Calculated properties

the MgO(100) [Fm-3m]/AlAs(110) [F-43m] heterointerface was studied in r2SCAN+rVV10 with HSE06 band edges, where its Ev(MgO) - Ev(AlAs) equals -2.74 eV and its Ec(MgO) - Ec(AlAs) equals 1.97 eV.
Within r2SCAN with hybrid band edges, the a-Al0.8Ho0.2O1.5/GaN heterojunction (remark: a learned potential made the glass; 4f levels left out) is found to have a valence band discontinuity (barrier for holes) of 1.21 eV.
a Pt(110) [Fm-3m]/Ag3PSe4(010) [Pmn21] stack was studied in r2SCAN+rVV10 (remark: this method failed a lab check: work of separation), where its separation work equals 1.94 J/m².
Within HSE06 with r2SCAN's spin-orbit shift, an InOBr/SnSe2 heterobilayer is found to have a theoretical bandgap of SnSe2 of 1.45 eV and a theoretical bandgap of InOBr of 3.65 eV.
As measured, ZnO (wurtzite, P63mc) has an electronic permittivity of 3.75. Within DFT-r2SCAN, rock-salt ZnO is found to have a high-frequency dielectric constant ε∞ (r2SCAN) of 4.73.
Within r2SCAN+rVV10 with HSE06 band edges, the BaO(100) [Fm-3m]/Al4C3(0001) [R-3m] heterointerface is found to have an Ev(BaO) - Ev(Al4C3) of -1.64 eV and an Ec(BaO) - Ec(Al4C3) of -0.561 eV.
Within r2SCAN+rVV10, a Bi2Ir2O7(110) [Fd-3m]/CdSe(110) [F-43m] stack (remark: this method failed a lab check: work of separation) is found to have a separation work of 0.683 J/m².
an YPt2(111) [Fd-3m]/TiO2(101) [P42/mnm] stack was studied in r2SCAN+rVV10, where its shortest distance across the interface equals 2.15 Å and its dipole-induced potential shift at the interface equals -0.799 eV.
F-43m AlSb(110) on Cmcm BaZnOS(110) was studied in r2SCAN+rVV10 with HSE06 band edges, where its Ev(AlSb) - Ev(BaZnOS) equals 0.976 eV and its Ec(AlSb) - Ec(BaZnOS) equals -0.847 eV.
Au(111) on LaInO3(100) (orthorhombic perovskite structure) was studied in r2SCAN+rVV10 (remark: this method failed a lab check: a work of adhesion's change between two substrates), where its ideal work of separation (W_sep) equals 0.960 J/m², its Wad (capped at 2γ_metal) equals 0.964 J/m² and its wetting angle equals 102 deg.
Within r2SCAN+rVV10, a LaSeF(10-10) [P63/mmc]/AlAs(110) [F-43m] stack is found to have a separation work of 0.690 J/m², a shortest distance across the interface of 1.73 Å and a dipole-induced potential shift at the interface of -1.28 eV.
Ag(111) deposited on SrHfO3(001) was studied in r2SCAN+rVV10, where its interlayer distance at the interface equals 2.15 Å.
Within r2SCAN+rVV10, an Ir2Si(010) [Pnma]/Sr2GeSe4(100) [Ama2] stack is found to have a shortest distance across the interface of 2.49 Å and a dipole-induced potential shift at the interface of 1.56 eV.
a film of Pt3Ti on a-Al2O3 was studied in r2SCAN with HSE06 band edges (remark: a learned potential made the glass; doubtful), where its p-type Schottky barrier equals 3.49 eV.
a Mo3Si(110) [Pm-3n]/V3Si(110) [Pm-3n] stack, lattice match 2 was studied in r2SCAN+rVV10, where its separation work equals 6.59 J/m², its shortest distance across the interface equals 2.36 Å and its work function of Mo3Si minus that of V3Si equals -0.107 eV.
Within DFT-r2SCAN, SrTiSi2O7 in Cmcm is found to have a minimum coincidence cell area A_min on Si(001) (misfit ≤ 2%) of 89 Å² and a misfit strain for the best simple lattice match to Si(001) of 8.7 %.
a CsBr(110) [Pm-3m]/MoTe2(0001) [P63/mmc] stack, lattice match 2 was studied in r2SCAN+rVV10, where its separation work equals 0.265 J/m², its shortest distance across the interface equals 3.91 Å and its dipole-induced potential shift at the interface equals -0.402 eV.
a WB2(0001) [P63/mmc]/GeSb2Te4(0001) [R-3m] stack was studied in r2SCAN+rVV10, where its shortest distance across the interface equals 2.67 Å and its dipole-induced potential shift at the interface equals 0.674 eV.
Ca2Ni6P5 in I4/mmm was studied in r2SCAN+rVV10, where its interfacial adhesion work W_adh with Mg(0001) at the r²SCAN+rVV10 level equals 2.13 J/m² and its ratio of work of adhesion to work of cohesion for the interface with Mg(0001) (DFT, r2SCAN+rVV10) equals 1.502.
Within DFT-r2SCAN, Y2ZrN3 in C2/m is found to have a crystallographic density Dx of 6.33 g/cc, a signed distance to the hull of all other phases (positive above) of 3 meV per atom, a cohesive energy of 6.69 eV per atom and a N(EF) of 0.18 per eV per atom.
a ThN(111) [Fm-3m]/Ga2AsP(100) [P-4m2] [zincblende (110)] stack, lattice match 4 was studied in r2SCAN+rVV10, where its shortest distance across the interface equals 2.74 Å and its dipole-induced potential shift at the interface equals -0.846 eV.
a VB2(10-11) [P6/mmm]/CuAlS2(101) [I-42d] stack was studied in r2SCAN+rVV10 (remark: this method failed a lab check: work of separation), where its separation work equals 1.16 J/m².
a SmRh(100) [Pm-3m]/Bi2MgO6(100) [P42/mnm] stack, lattice match 2 was studied in r2SCAN+rVV10, where its shortest distance across the interface equals 2.17 Å and its dipole-induced potential shift at the interface equals -0.971 eV.
Within r2SCAN+rVV10, P63/mmc Sr(0001) on P63/mmc Hf(0001) is found to have a separation work of 1.86 J/m², a shortest distance across the interface of 3.32 Å and a work function of Sr minus that of Hf of -1.75 eV.